* CuAu-I Ga0.5Al0.5As, K incorporated on the Al sublattice, an ordered alloy: DD-RSH-CAM nearest-neighbor K-As distance (charge state +1) 2.92 Å, off-centre displacement of the K atom at charge +1 0.79 Å, nearest-neighbor K-As distance (charge state 0) 2.82 Å, off-centre displacement of the K atom at charge 0 1.04 Å, nearest-neighbor K-As distance (charge state -1) 2.86 Å, off-centre displacement of the K atom at charge -1 0.98 Å
* ordered In0.75Al0.25As in P-43m, No. 215, K incorporated on the Al sublattice, an ordered alloy: DD-RSH-CAM nearest-neighbor K-As distance (charge state +1) 3.11 Å, off-centre displacement of the K atom at charge +1 1.19 Å, nearest-neighbor K-As distance (charge state 0) 2.99 Å, off-centre displacement of the K atom at charge 0 1.05 Å, nearest-neighbor K-As distance (charge state -1) 2.90 Å, off-centre displacement of the K atom at charge -1 0.93 Å